low-density a-InGaZnO₄ (ρ = 5.53 g/cm³), In atom (neighbours O at 2.05, 2.18, 2.20 and 2.31 Å; nearest metal Zn at 3.04 Å; 1.93 Å from the defect) with the most spin in its sphere at an O vacancy holding one H (charge 0; as H on metal; the missing O was bonded to 2 In and 1 Zn; nearest metals In at 1.9 Å, In at 2.3 Å, Zn at 2.4 Å, In at 3.2 Å and Zn at 3.3 Å) by LAK on r2SCAN geometries (remark: a learned potential made the glass; this form is never the stable one in HSE06) → s-projected atomic spin population (PAW sphere) 0.159 electrons, p-orbital spin population in the atom's PAW sphere 0.106 electrons, d component of the site-projected spin magnetisation (PAW sphere) -0.001 electrons
CH₂OH(a) → HCHO(a) + H(a) on the Si-terminated (111) face of TiSi₂, Strukturbericht C54 by RPBE//rev-vdW-DF2 → activation energy from the adsorbed reactant 0.80 eV
solid Ru(C4H6)(CO)3 (C4H6 has SMILES C=CC=C), molecular crystal, space group Pnma, 4 formula units per primitive cell, hypothetical packing copied from the Fe analogue by PBE0-D4//rev-vdW-DF2 (remark: the same calculation in rev-vdW-DF2 missed its lab check on differences between like compounds; melting and decomposition are ignored; this method overstates metal-organics' vapor pressures, on average over tenfold) → decimal logarithm of the saturated vapour pressure in Pa at -50 °C 0.8, decimal logarithm of the saturated vapour pressure in Pa at 0 °C 3.4, decimal logarithm of the saturated vapour pressure in Pa at 25 °C 4.3, decimal logarithm of the saturated vapour pressure in Pa at 50 °C 5.1, sublimation temperature T_sub at a vapour pressure of 1 mmHg 246 K
amorphous HfO₂ with 6.7 OH groups/nm², N atom (bonded to 2 N, and to Hf of the surface) of intact adsorbed benzotriazole, θ = 0.84 nm⁻² by HSE06 ΔSCF on r2SCAN+rVV10 geometries (remark: not checked against measurements; one small patch, and a learned potential made the glass; less sure, as electrons probably drifted into a level that the hole pulls down) → core-level N 1s binding-energy shift (relative to N bonded to 2 N in gaseous benzotriazole) -0.58 eV